Compound & Symmetry & System & Functional & Remark & Result \\
\hline
Pd₃In & Pmmn & substitutional Zn on the In site (ZnIn), 1 out of 8 & GGA-PBEsol & - & electronic DOS in a window of about ±0.4 eV centered on the Fermi energy 0.598 states/eV per atom \\
potassium tin tribromide & Cmcm & - & r²SCAN & - & electron band mass 0.49 m0 \\
Rh₅Pt₃ & P4/mmm & - & PET-OMAD-S (machine-learned potential) & - & lowest zone-centre optic mode frequency (negative when imaginary) 63.35 cm⁻¹ \\
HfNb₂V₃N₆ & P3m1 & - & r²SCAN & - & unit-cell edge length a 2.904 angstrom; unit-cell edge length c 16.05 angstrom \\
K₂AgSb & Cmcm & substitutional Se on the Sb site (SeSb), doped with 12.5% selenium & TASK & doubtful & net magnetic moment of the simulation cell (spin only) 1 Bohr magnetons \\
Ta₃Ag₂ & I4/mmm & (110)-oriented surface, 7.1-Å-thick slab & r²SCAN & - & mean nearest-neighbor separation 2.760 angstrom; slab thickness d between the centres of the outermost atoms 4.831 angstrom; shortest nearest-neighbor distance 2.717 angstrom \\
Ti4Ir2Co & R-3m & (0001) surface, 13.8 Å film & HSE & - & electronic DOS in a window of about ±0.2 eV centered on the Fermi energy 0.399 states/eV per atom; spin polarisation of the electronic states near the Fermi level 36.89 %; maximum spin magnetic moment on a single atom 1.846 Bohr magnetons \\
CsRbAg₆TeS₃ & Cm & - & HSE & - & ρ 4.385 g/cm3; mean nearest-neighbor separation 2.619 angstrom; unit-cell edge length a 16.58 angstrom; lattice parameter b 5.954 angstrom; unit-cell edge length c 10.62 angstrom; conventional unit cell angle β 128.1 degrees \\
CaHgI₂ & R-3m & (11-20)-oriented surface, 6.6-Å-thick slab & WC & - & VBM depth below vacuum 4.57 eV \\
Ga4P2AsSb & Pm & Sn substituting for As, 1 in 4 & r²SCAN & - & unit-cell edge length a 6.952 angstrom; lattice parameter b 4.012 angstrom; unit-cell edge length c 7.046 angstrom; average bond length at the dopant site (4 nearest neighbors) 2.561 angstrom; per-atom volume change ΔV/V0 1.348 % \\
Au₂Cu₃ & R-3m & - & GGA-PBEsol & - & electronic DOS in a window of about ±0.4 eV centered on the Fermi energy 0.301 states/eV per atom \\
RuAl₆Si₂ & P-62m & (10-10)-oriented surface, 11.7-Å-thick slab & HSE & doubtful: it includes the strain energy of another functional's geometry & surface energy 0.83 J/m2 \\
Ba₆Au₃SbAs₂ & Immm & - & PBE0-1/3 & - & cell volume per atom 32.9 Å³/atom \\
Y₂SiSe & R-3m & (11-20)-oriented surface, 8.1-Å-thick slab & GGA-PBEsol & - & vacuum work function 3.68 eV \\
ScCo₂ & P6₃/mmc & (10-10)-oriented surface, 4.1-Å-thick slab & r2SCAN+rVV10 & doubtful: it includes the strain energy of another functional's geometry & surface energy 2.04 J/m2 \\
Si₄C₃Ge & Pmn2₁ & (100)-oriented surface, 8.0-Å-thick slab & GGA-PBEsol & - & surface energy 1.53 J/m2 \\